Simulation summary

Task: estimate the r2SCAN result for an O atom (bonded to 1 In, 2 Ga and 1 Zn; 3.69 Å from the defect) at interstitial H (charge -1; as H on metal; nearest metals Ga at 1.6 Å, Ga at 2.0 Å, In at 2.6 Å, Zn at 3.5 Å and Zn at 3.5 Å) in InGaZnO4 quenched into the amorphous state at 270 K ps⁻¹ (remark: such values missed their lab check; a learned potential made the glass; usually not the lowest form at this charge).
Answer: ¹⁷O quadrupolar coupling constant C_Q -3.04 MHz and asymmetry ηQ of the quadrupole coupling tensor 0.36